Computed values

With HSE, we obtain for a neutral magnesium monovacancy in ordered Mg$_{0.25}$Zn$_{0.75}$S$_{0.25}$Te$_{0.75}$ (Amm2) (32-atom host supercell) a theoretical widest gap near the Fermi level of 0.756 eV, a theoretical gap between filled and empty levels of 0.000 eV, a net spin moment of the cell of 2 μB and a largest spin moment on one atom of 0.270 μB. Calculations on Sr$_{2}$NF (Fd$\bar{3}$m) with SevenNet-l3i5 (machine-learned potential) yield a lowest optical phonon at the zone centre (negative if imaginary) of 84.72 cm⁻¹.